Computed values

perturbation theory (r²SCAN) run on CuAs2 [No. 14], temperature: 600, bands: hse06, carriers: electrons, doping: 19 finished: optical dielectric constant (AMSET input) = 19.6
perturbation theory (r²SCAN) run on AgCuB2Se4 [No. 82], temperature: 900, bands: hse06, carriers: electrons, doping: 19 finished: optical dielectric constant (AMSET input) = 8.5
perturbation theory (r²SCAN) run on AlSb finished: optical dielectric constant (AMSET input) = 10.2
perturbation theory (r²SCAN) run on SnGe3Se4 [No. 160], temperature: 900, bands: hse06, carriers: electrons, doping: 19 finished: optical dielectric constant (AMSET input) = 25.6
perturbation theory (r²SCAN) run on CdSbP [P41212], temperature: 600, bands: hse06, carriers: electrons, doping: 19 finished: optical dielectric constant (AMSET input) = 11.3
perturbation theory (r²SCAN) run on Sn2TeSe [P21/c], temperature: 600, bands: hse06, carriers: electrons, doping: 19 finished: optical dielectric constant (AMSET input) = 17.9
perturbation theory (r²SCAN) run on Cu2ZnSiTe4 [I-4], temperature: 900, bands: hse06, carriers: holes, doping: 19 finished: optical dielectric constant (AMSET input) = 11.0
perturbation theory (r²SCAN) run on Sc6MoO12 [R-3] finished: optical dielectric constant (AMSET input) = 5.1